Computed values

crystal  space group  functional  mass density [g cm⁻³]  mean nearest-neighbor separation [Å]  unit cell dimension a [Å]  b lattice parameter [Å]  lattice constant c [Å]  mean Pd–neighbor distance (12 nearest neighbors) [Å]
Cu5 Pd1 Ti1 Y1  Pmm2  r²SCAN  7.880  2.546  4.340  5.683  4.793  2.704